Crystal  Symmetry  Case  Theory  Nearest-neighbour distance dNN of Ru (neighbour: C), charge -3 [Å]  Nearest-neighbour distance dNN of Ru (neighbour: C), charge -4 [Å]
silicon carbodiimide nitride  Aea2  interstitial Ru atom  HSE06  1.99  1.96